Calculated properties

Compound & System & Functional & Mass-weighted displacement ΔQ between the charge states (+2/+1) [amu^½ Å] & Largest displacement of an atom between the charge states (+2/+1) [Å] \\
\hline
4H-carborundum & substitutional Os on the Si site (Os$_{Si}$), at the k site of Si, total magnetic moment 2 μ_B for q = +2 and 1 μ_B for q = +1 & r2SCAN & 0.50 & 0.03 \\